First-principles data

Q: What does PBEsol give for InGaPSb [No. 160] (+1.5% uniaxial deformation along [0001])?
A: The ⟨ε_⊥⟩ is -0.431 %.